Simulation summary

At the r²SCAN level, monoclinic Ba₂CaNbS₆ (C2/m) shows a volume of 26 Å³ per atom.